With optB88-vdW//r2SCAN+rVV10, we obtain for the reaction Ru(dmbd)(CO)2* + H2 → RuH(CO)2(dmbd·H)* on amorphous Si3N4 with 4.3 NH2 and 4.3 NH per nm², carrying the product of Ru(dmbd)(CO)3 → Ru(dmbd)(CO)2* + CO (1.16 nm² cell) (remark: not checked against measurements; a higher saddle may lie on the way; its edge-sharing tetrahedra may be unusually reactive; one patch of a glass that a learned potential made; the slab has a lower form) an activation barrier (from the adsorbed state) of 1.04 eV and a transition-state energy (relative to the separated reactants) of 0.93 eV.
With r2SCAN+rVV10, we obtain for the etch step *HfCl2 + HCl(g) → *HfCl2-Cl + H (on 1 O) (HCl splitting its H-Cl bond) on chlorinated monoclinic HfO2(-111), with 2.3 terminal Cl and 6.9 bridging Cl per nm² (at a site where one Hf atom starts bonded to O at 1.98, O at 2.03, O at 2.06, O at 2.17, O at 2.31, Cl at 2.42, Cl at 2.73 Å, 1.31 nm² cell) (remark: not checked against measurements; includes the strain of a crowded layer) an activation barrier (from the adsorbed state) of 2.16 eV, a transition-state energy (relative to the separated reactants) of 1.88 eV, a reverse barrier of 0.13 eV and an overall barrier (largest rise from any state to a later one) of 2.16 eV.
With HSE06-D3(BJ)//r2SCAN+rVV10 with a CCSD(T) cluster correction, we obtain for the reaction BH2* + H* → BH* + H2(g) (elimination from an adsorbed fragment; the group's H leaves with the other site's H, and its B atom bonds to that site) at two bonded surface atoms (Si-BH2 and Si-H) on otherwise hydrogen-terminated Si(110) surface (calculated in a cell of 1.25 square nanometers) (remark: not checked against measurements; an unconfirmed saddle) an activation barrier of 2.19 eV and a reverse barrier (from the adsorbed products) of 0.17 eV.
With rev-vdW-DF2//r2SCAN+rVV10, we obtain for the reaction C3H9Si* + H2O → C3H10OSi + H* at a full inhibitor layer of (dimethylamino)trimethylsilane (bound by SiMe3(NMe2) + H* → SiC3H9* + C2H7N; 2.8 per nm²) on a-SiO₂ (4.1 OH/nm²) (cell footprint 1.45 nm²) (remark: r2SCAN+rVV10 missed its lab check on layers' densities and losses; one patch of a glass that a learned potential made; the slab has a lower form) an activation barrier (from the adsorbed state) of 1.63 eV, a transition-state energy (relative to the separated reactants) of 1.15 eV, a reaction energy (from the separated reactants to the adsorbed products) of -0.17 eV, a reaction energy (from the separated reactants to the separated products) of 0.29 eV and a desorption energy of the gaseous product of 0.46 eV.
With r2SCAN+rVV10, we obtain for the reaction OctPO3H2 → C8H18O3P* + H* (by O-H scission; OctPO3H2 = octylphosphonic acid) on bare Ru(0001) (1.57 nm² cell) (remark: this method missed its lab check on barriers; crowded by its periodic images) an activation barrier (from the adsorbed state) of 0.29 eV and a transition-state energy (relative to the separated reactants) of -2.04 eV.
With RPBE//r2SCAN+rVV10, we obtain for the reaction Si2H5* + H* → SiH2* + SiH4(g) (elimination from an adsorbed fragment; the group's SiH3 leaves with the other site's H) at neighbouring atoms of two dimers in one row (Ge-Si2H5 and Ge-H) on hydrogen-passivated (2×1) reconstruction of the silicon (001) surface, outside the reaction site (cell cross-section 2.36 nm² parallel to the surface) (remark: not checked against measurements) an activation barrier of 2.40 eV and a reverse barrier (from the adsorbed products) of 1.48 eV.
Calculations on the reaction O-H* + MoO2Cl2 → O-MoOCl2(OH)* on a-Ta₂O₅ (4.7 OH/nm²) (cell footprint 1.27 nm²) with r2SCAN+rVV10 (remark: this method missed its lab check on barriers; a lower path may exist; a proton moves first, over the path's highest saddle; includes a surface proton's move; one patch of a glass that a learned potential made; other bonds change too; the slab has a lower form) yield an activation barrier (from the adsorbed state) of 0.13 eV.
Calculations on the etch step *PtBr + *Br → PtBr2(g) (the Pt is an adatom, and takes Br from the terrace) on Pt(111) with 3.7 Br per nm² on its terrace (1.07 nm² cell) with rev-vdW-DF2//r2SCAN+rVV10 (remark: not checked against measurements; its electronic state is in doubt; other bonds change too; the saddle may be that of another motion) yield an activation barrier of 0.10 eV and a reverse barrier (from the adsorbed products) of 0.55 eV.
With optB88-vdW//r2SCAN+rVV10, we obtain for the reaction Mo(NMe2)4 → Mo(NMe2)3* + NMe2* (Mo(NMe2)4 = tetrakis(dimethylamido)molybdenum) at a full inhibitor layer of butanethiol (bound by BuSH → C4H9S* + ½ H2; 5.9 per nm²), less one molecule per cell, on clean Mo(110) surface (cell footprint 1.54 nm²) (remark: not checked against measurements; from a constrained structure, not a true saddle; its electronic state is in doubt) an activation barrier (from the adsorbed state) of 6.13 eV.
Calculations on the reaction O-H* + GaMe3 → O-GaMe2* + CH4 (first ligand exchange) on 2×1-reconstructed Ge(100) with OH and H sharing each dimer and no alternation of the OH side along the row (cell cross-section 1.28 nm² parallel to the surface) with rev-vdW-DF2//r2SCAN+rVV10 (remark: r2SCAN+rVV10 missed its lab check on barriers) yield an activation barrier (from the adsorbed state) of 0.91 eV, a transition-state energy (relative to the separated reactants) of 0.02 eV, a reverse barrier (from the adsorbed products) of 1.48 eV and an overall barrier (largest rise from any state to a later one, desorption included) of 0.91 eV.
With RPBE//r2SCAN+rVV10, we obtain for the etch step *AlF3 + HCl(g) → *AlF3-Cl + H (on 1 O) (HCl splitting its H-Cl bond) on fluorinated α-Al2O3(1-102), with 8.2 terminal F and 8.2 bridging F per nm² (1.22 nm² cell) (remark: not checked against measurements; a higher saddle may lie on the way; a lower path may exist; a surface atom is also pulled from its site; the saddle covers only a later part of the step; the surface is metastable, as it has a lower form) an activation barrier (from the adsorbed state) of 2.29 eV, a transition-state energy (relative to the separated reactants) of 2.48 eV and an overall barrier (largest rise from any state to a later one) of 2.48 eV.
Calculations on the reaction O-H* + MoOCl4 → O-MoCl4(OH)* on TiN(111) ending in a complete oxygen layer at the would-be nitrogen sites, with every third O atom bonded to H (cell footprint 0.93 nm²) with RPBE//r2SCAN+rVV10 (remark: r2SCAN+rVV10 missed its lab check on barriers; includes a rearrangement of the surface) yield an activation barrier (from the adsorbed state) of 0.48 eV.
With optB88-vdW//r2SCAN+rVV10, we obtain for the reaction Mo(C6H6)2 → C12H11Mo* + H* (by C-H scission) on clean (001) surface of C54-TiSi₂ (cell footprint 1.57 nm²) (remark: r2SCAN+rVV10 missed its lab check on barriers; a lower, reacted state exists; the saddle may be that of another motion; the slab has a lower form) an activation barrier (from the adsorbed state) of 1.44 eV.
Calculations on the reaction MoO2Cl2 → MoCl* + O* + O* + Cl* (in which further bonds part too) on bare W(110) (1.13 nm² cell) with rev-vdW-DF2//r2SCAN+rVV10 (remark: r2SCAN+rVV10 missed its lab check on barriers; a higher saddle may lie on the way; a lower path may exist; other bonds change too; the adsorbed molecule has a nearly broken bond) yield an activation barrier (from the adsorbed state) of 0.22 eV.
With r2SCAN+rVV10, we obtain for the reaction O-H* + ZnMe2 → O-ZnMe* + CH4 (first ligand exchange) on hydroxylated wurtzite ZnO(0001) (5.6 bridging OH nm⁻²) (cell cross-section 1.08 nm² parallel to the surface) (remark: this method missed its lab check on barriers; a higher saddle may lie on the way; the polar slab has an unscreened field; the saddle covers only a later part of the step) an activation barrier (from the start of the path) of 0.48 eV, a transition-state energy (relative to the separated reactants) of -0.68 eV and a reverse barrier (from the adsorbed products) of 0.90 eV.
With rev-vdW-DF2//r2SCAN+rVV10, we obtain for the reaction MoO2Cl2 → MoO2Cl* + Cl* (dissociative adsorption) on Cu(100) clean surface (cell cross-section 1.01 nm² parallel to the surface) (remark: r2SCAN+rVV10 missed its lab check on barriers) an activation barrier (from the adsorbed state) of 0.10 eV, a transition-state energy (relative to the separated reactants) of -1.30 eV and a reverse barrier of 0.15 eV.
Calculations on the reaction O-H* + GaEt3 → O-GaEt2* + C2H6 (first ligand exchange) on hydroxylated (010) surface of β-Ga₂O₃ with terminal and bridging OH densities of 5.8 and 5.8 nm⁻², respectively (cell cross-section 1.37 nm² parallel to the surface) with HSE06-D3(BJ)//r2SCAN+rVV10 (remark: r2SCAN+rVV10 missed its lab check on barriers; a lower path may exist) yield an activation barrier (from the adsorbed state) of 0.78 eV, a transition-state energy (relative to the separated reactants) of -0.48 eV, a reverse barrier (from the adsorbed products) of 1.52 eV and an overall barrier (largest rise from any state to a later one, desorption included) of 0.78 eV.
Calculations on the etch step HCl(g) → Cl (on 1 Ir) + H (on 1 Ir) (HCl breaking its H-Cl bond) on clean Ir(111) surface (simulation cell with a 1.02 nm² cross-section parallel to the surface) with r2SCAN+rVV10 (remark: not checked against measurements) yield an activation barrier (from the adsorbed state) of 0.04 eV, a transition-state energy (relative to the separated reactants) of -0.30 eV, a reverse barrier of 0.91 eV and an overall barrier (largest rise from any state to a later one) of 0.04 eV.
Calculations on the reaction N-H* + Hf(NMe2)4 → N-Hf(NMe2)3* + HNMe2 (Hf(NMe2)4 = tetrakis(dimethylamido)hafnium) on (3 NH₂ + 1 NH₃) per 4 top Al atoms on AlN(0001) (cell footprint 1.00 nm²) with ωB97M-V//r2SCAN+rVV10 (remark: r2SCAN+rVV10 missed its lab check on barriers; crowded by its periodic images; the polar slab has an unscreened field) yield an activation barrier (from the adsorbed state) of 0.71 eV and a transition-state energy (relative to the separated reactants) of -0.19 eV.
Calculations on the ligand transfer O* + Hacac → O-H* + acac*, which hands acac to a top Mo atom (originally bonded to 6 O) on clean α-MoO₃(010) (simulation cell with a 1.29 nm² cross-section parallel to the surface) with rev-vdW-DF2//r2SCAN+rVV10 (remark: not checked against measurements; the slab may be too thin) yield an activation barrier (from the adsorbed state) of 1.08 eV, a transition-state energy (relative to the separated reactants) of 0.76 eV, a reverse barrier of 0.53 eV and an overall barrier (largest rise from any state to a later one) of 1.08 eV.
Calculations on the reaction Ru(PhEt)(Et-chd·H)* + H2 → RuH(PhEt)* + Et-chd·H2 on O-Ru(PhEt)(Et-chd·H)* on a-TiO₂ (4.1 OH per nm²), formed by reaction of Ru(PhEt)(Et-chd) with O-H* (cell footprint 1.46 nm²) with optB88-vdW//r2SCAN+rVV10 (remark: not checked against measurements; a higher saddle may lie on the way; a lower path may exist; one patch of a glass that a learned potential made; the precursor's own reaction is doubtful; the saddle may be that of another motion) yield an activation barrier (from the adsorbed state) of 1.18 eV and a transition-state energy (relative to the separated reactants) of 1.04 eV.